DFT results

Calculations on CsTlTiF6 (P312) with DFT-r2SCAN yield a Ti-site V_zz of 0.57 ×10²¹ V/m², a titanium electric field gradient (EFG) asymmetry parameter of 0.00, a Ti quadrupolar coupling magnitude of 3.42 MHz, a highest pure quadrupole resonance frequency of titanium of 0.732 MHz, a F-site V_zz of 4.35 ×10²¹ V/m² and a fluorine electric field gradient (EFG) asymmetry parameter of 0.39.

With DFT-r2SCAN, we obtain for Ta4NbRu (P4/mmm) a Nb-site V_zz of 1.92 ×10²¹ V/m², a niobium electric field gradient (EFG) asymmetry parameter of 0.00, a Nb quadrupolar coupling magnitude of 14.8 MHz, a highest pure quadrupole resonance frequency of niobium of 2.47 MHz, a Ru-site V_zz of -7.72 ×10²¹ V/m² and a ruthenium electric field gradient (EFG) asymmetry parameter of 0.00.

Calculations on MgNiCu (Imma) with DFT-r2SCAN yield a Mg-site V_zz of -0.38 ×10²¹ V/m², a magnesium electric field gradient (EFG) asymmetry parameter of 0.97, a Mg quadrupolar coupling magnitude of 1.85 MHz, a highest pure quadrupole resonance frequency of magnesium of 0.492 MHz, a Ni-site V_zz of -4.76 ×10²¹ V/m² and a nickel electric field gradient (EFG) asymmetry parameter of 0.05.

With DFT-r2SCAN, we obtain for InSc4SbN2 (P-6m2) an In-site V_zz of -28.2 ×10²¹ V/m², an indium electric field gradient (EFG) asymmetry parameter of 0.00, an In quadrupolar coupling magnitude of 526 MHz, a highest pure quadrupole resonance frequency of indium of 87.6 MHz, a Sb-site V_zz of -30.7 ×10²¹ V/m² and an antimony electric field gradient (EFG) asymmetry parameter of 0.00.

Calculations on NiHf2As2 (P6_3/mmc) with DFT-r2SCAN yield a Hf-site V_zz of -2.94 ×10²¹ V/m², a hafnium electric field gradient (EFG) asymmetry parameter of 0.00, a Hf quadrupolar coupling magnitude of 240 MHz, a highest pure quadrupole resonance frequency of hafnium of 51.4 MHz, a Ni-site V_zz of -1.99 ×10²¹ V/m² and a nickel electric field gradient (EFG) asymmetry parameter of 0.00.

With DFT-r2SCAN, we obtain for KBe2BO3F2 (R32) a K-site V_zz of 2.87 ×10²¹ V/m², a potassium electric field gradient (EFG) asymmetry parameter of 0.00, a K quadrupolar coupling magnitude of 4.18 MHz, a highest pure quadrupole resonance frequency of potassium of 2.09 MHz, a Be-site V_zz of -0.187 ×10²¹ V/m² and a beryllium electric field gradient (EFG) asymmetry parameter of 0.00.

Calculations on Hg2SeO2F2 (P2/c) with r2SCAN+rVV10 yield a F-site V_zz of 12.0 ×10²¹ V/m² and a fluorine electric field gradient (EFG) asymmetry parameter of 0.23.

Calculations on OsKONBr5 (P-1) with r2SCAN+rVV10 yield a K-site V_zz of -0.69 ×10²¹ V/m², a potassium electric field gradient (EFG) asymmetry parameter of 0.60, a K quadrupolar coupling magnitude of 1.01 MHz, a highest pure quadrupole resonance frequency of potassium of 0.532 MHz, an O-site V_zz of 8.26 ×10²¹ V/m² and an oxygen electric field gradient (EFG) asymmetry parameter of 0.02.

With r2SCAN+rVV10, we obtain for RhSr4Br3 (P2/c) a Rh-site V_zz of -9.97 ×10²¹ V/m² and a rhodium electric field gradient (EFG) asymmetry parameter of 0.08.

Calculations on K6O3Cl (P2_1/m) with r2SCAN+rVV10 yield a Cl-site V_zz of 0.63 ×10²¹ V/m², a chlorine electric field gradient (EFG) asymmetry parameter of 0.32, a Cl quadrupolar coupling magnitude of 1.24 MHz and a highest pure quadrupole resonance frequency of chlorine of 0.628 MHz.

With DFT-r2SCAN, we obtain for MoY2O6 (P4_2/mnm) an Y-site V_zz of 5.95 ×10²¹ V/m², an yttrium electric field gradient (EFG) asymmetry parameter of 0.31, a Mo-site V_zz of 4.24 ×10²¹ V/m², a molybdenum electric field gradient (EFG) asymmetry parameter of 0.04, a Mo quadrupolar coupling magnitude of 2.25 MHz and a highest pure quadrupole resonance frequency of molybdenum of 0.676 MHz.

With r2SCAN+rVV10, we obtain for SnHg2Cs2Br4 (I4/mmm) a Cs-site V_zz of 2.99 ×10²¹ V/m², a cesium electric field gradient (EFG) asymmetry parameter of 0.00, a Cs quadrupolar coupling magnitude of 0.248 MHz, a highest pure quadrupole resonance frequency of cesium of 0.053 MHz, a Sn-site V_zz of -21.5 ×10²¹ V/m² and a tin electric field gradient (EFG) asymmetry parameter of 0.00.

Calculations on MgRb2GeTe4 (I-42m) with r2SCAN+rVV10 yield a Rb-site V_zz of 5.20 ×10²¹ V/m², a rubidium electric field gradient (EFG) asymmetry parameter of 0.33, a Rb quadrupolar coupling magnitude of 16.8 MHz, a highest pure quadrupole resonance frequency of rubidium of 8.55 MHz, a Mg-site V_zz of -0.66 ×10²¹ V/m² and a magnesium electric field gradient (EFG) asymmetry parameter of 0.00.

Calculations on Cu2NiSbS4 (I-42m) with DFT-r2SCAN yield a Cu-site V_zz of -1.44 ×10²¹ V/m², a copper electric field gradient (EFG) asymmetry parameter of 0.26, a Cu quadrupolar coupling magnitude of 7.67 MHz, a highest pure quadrupole resonance frequency of copper of 3.87 MHz, a Ni-site V_zz of -7.17 ×10²¹ V/m² and a nickel electric field gradient (EFG) asymmetry parameter of 0.16.

With DFT-r2SCAN, we obtain for ZrTiC (C2/m) a Zr-site V_zz of 1.73 ×10²¹ V/m², a zirconium electric field gradient (EFG) asymmetry parameter of 0.71, a Zr quadrupolar coupling magnitude of 7.36 MHz, a highest pure quadrupole resonance frequency of zirconium of 2.04 MHz, a Ti-site V_zz of 1.14 ×10²¹ V/m² and a titanium electric field gradient (EFG) asymmetry parameter of 0.68.

With DFT-r2SCAN, we obtain for Ga2AgCuY2 (P3m1) a Cu-site V_zz of 6.80 ×10²¹ V/m², a copper electric field gradient (EFG) asymmetry parameter of 0.00, a Cu quadrupolar coupling magnitude of 36.1 MHz, a highest pure quadrupole resonance frequency of copper of 18.1 MHz, an Ag-site V_zz of 16.6 ×10²¹ V/m² and a silver electric field gradient (EFG) asymmetry parameter of 0.00.

Calculations on V2WB6 (P6/mmm) with DFT-r2SCAN yield a V-site V_zz of 1.33 ×10²¹ V/m², a vanadium electric field gradient (EFG) asymmetry parameter of 0.00, a V quadrupolar coupling magnitude of 1.67 MHz, a highest pure quadrupole resonance frequency of vanadium of 0.357 MHz, a W-site V_zz of 9.95 ×10²¹ V/m² and a tungsten electric field gradient (EFG) asymmetry parameter of 0.00.

With DFT-r2SCAN, we obtain for FeZr2Ge2 (P4/mbm) a Ge-site V_zz of 7.15 ×10²¹ V/m², a germanium electric field gradient (EFG) asymmetry parameter of 0.89, a Ge quadrupolar coupling magnitude of 33.9 MHz and a highest pure quadrupole resonance frequency of germanium of 5.26 MHz.

With DFT-r2SCAN, we obtain for InAu6Cu (Amm2) a Cu-site V_zz of 1.46 ×10²¹ V/m², a copper electric field gradient (EFG) asymmetry parameter of 0.41, a Cu quadrupolar coupling magnitude of 7.77 MHz, a highest pure quadrupole resonance frequency of copper of 3.99 MHz, an In-site V_zz of -1.39 ×10²¹ V/m² and an indium electric field gradient (EFG) asymmetry parameter of 0.61.

Calculations on SiNCl (Pca21) with r2SCAN+rVV10 yield a Si-site V_zz of 1.61 ×10²¹ V/m², a silicon electric field gradient (EFG) asymmetry parameter of 0.59, a N-site V_zz of -4.88 ×10²¹ V/m², a nitrogen electric field gradient (EFG) asymmetry parameter of 0.06, a N quadrupolar coupling magnitude of 2.41 MHz and a highest pure quadrupole resonance frequency of nitrogen of 1.84 MHz.

With r2SCAN+rVV10, we obtain for AlI2Cl (Cm) an Al-site V_zz of -3.28 ×10²¹ V/m², an aluminum electric field gradient (EFG) asymmetry parameter of 0.55, an Al quadrupolar coupling magnitude of 11.6 MHz, a highest pure quadrupole resonance frequency of aluminum of 3.31 MHz, a Cl-site V_zz of 12.9 ×10²¹ V/m² and a chlorine electric field gradient (EFG) asymmetry parameter of 0.02.

With DFT-r2SCAN, we obtain for Sn5Al2Ca4 (P2/m) an Al-site V_zz of -2.06 ×10²¹ V/m², an aluminum electric field gradient (EFG) asymmetry parameter of 0.70, an Al quadrupolar coupling magnitude of 7.30 MHz and a highest pure quadrupole resonance frequency of aluminum of 2.03 MHz.

With DFT-r2SCAN, we obtain for Zn5Pd4Y2 (Fmmm) an Y-site V_zz of 12.7 ×10²¹ V/m², an yttrium electric field gradient (EFG) asymmetry parameter of 0.01, a Pd-site V_zz of -1.43 ×10²¹ V/m², a palladium electric field gradient (EFG) asymmetry parameter of 0.08, a Pd quadrupolar coupling magnitude of 22.8 MHz and a highest pure quadrupole resonance frequency of palladium of 6.82 MHz.

Calculations on InHoTe2 (R-3m) with r2SCAN+rVV10 yield an In-site V_zz of -1.05 ×10²¹ V/m², an indium electric field gradient (EFG) asymmetry parameter of 0.00, an In quadrupolar coupling magnitude of 19.6 MHz, a highest pure quadrupole resonance frequency of indium of 3.27 MHz, a Te-site V_zz of 4.89 ×10²¹ V/m² and a tellurium electric field gradient (EFG) asymmetry parameter of 0.00.

Calculations on AlWHf2 (P4/mmm) with DFT-r2SCAN yield an Al-site V_zz of -0.66 ×10²¹ V/m², an aluminum electric field gradient (EFG) asymmetry parameter of 0.00, an Al quadrupolar coupling magnitude of 2.34 MHz and a highest pure quadrupole resonance frequency of aluminum of 0.703 MHz.

Calculations on Rb2In2Sb2O (C2/m) with r2SCAN+rVV10 yield a Rb-site V_zz of -1.62 ×10²¹ V/m², a rubidium electric field gradient (EFG) asymmetry parameter of 0.81, a Rb quadrupolar coupling magnitude of 5.23 MHz, a highest pure quadrupole resonance frequency of rubidium of 2.89 MHz, an In-site V_zz of 3.45 ×10²¹ V/m² and an indium electric field gradient (EFG) asymmetry parameter of 0.27.

With DFT-r2SCAN, we obtain for Y3Mg3RhZn2 (P-62m) a Zn-site V_zz of -1.23 ×10²¹ V/m², a zinc electric field gradient (EFG) asymmetry parameter of 0.00, a Zn quadrupolar coupling magnitude of 3.64 MHz and a highest pure quadrupole resonance frequency of zinc of 1.09 MHz.

Calculations on RaReH9 (P63/mmc) with DFT-r2SCAN yield a Ra-site V_zz of -6.96 ×10²¹ V/m², a radium electric field gradient (EFG) asymmetry parameter of 0.00, a Re-site V_zz of 3.63 ×10²¹ V/m², a rhenium electric field gradient (EFG) asymmetry parameter of 0.00, a Re quadrupolar coupling magnitude of 170 MHz and a highest pure quadrupole resonance frequency of rhenium of 51.1 MHz.

Calculations on GaCu2ErSr2O7 (Ima2) with r2SCAN+U yield a Sr-site V_zz of -3.47 ×10²¹ V/m², a strontium electric field gradient (EFG) asymmetry parameter of 0.43, a Sr quadrupolar coupling magnitude of 25.6 MHz, a highest pure quadrupole resonance frequency of strontium of 4.20 MHz, a Cu-site V_zz of -9.24 ×10²¹ V/m² and a copper electric field gradient (EFG) asymmetry parameter of 0.05.

Calculations on ZnCu6Ge (P-6m2) with DFT-r2SCAN yield a Zn-site V_zz of -0.61 ×10²¹ V/m², a zinc electric field gradient (EFG) asymmetry parameter of 0.00, a Zn quadrupolar coupling magnitude of 1.79 MHz, a highest pure quadrupole resonance frequency of zinc of 0.538 MHz, a Ge-site V_zz of -0.77 ×10²¹ V/m² and a germanium electric field gradient (EFG) asymmetry parameter of 0.00.

Calculations on Ga2Ni4Ti3 (P-3m1) with DFT-r2SCAN yield a Ga-site V_zz of -2.62 ×10²¹ V/m², a gallium electric field gradient (EFG) asymmetry parameter of 0.00, a Ga quadrupolar coupling magnitude of 10.8 MHz and a highest pure quadrupole resonance frequency of gallium of 5.42 MHz.

Calculations on Au2PtMn (I4/mmm) with DFT-r2SCAN yield a Mn-site V_zz of -0.46 ×10²¹ V/m², a manganese electric field gradient (EFG) asymmetry parameter of 0.00, a Mn quadrupolar coupling magnitude of 3.66 MHz and a highest pure quadrupole resonance frequency of manganese of 1.10 MHz.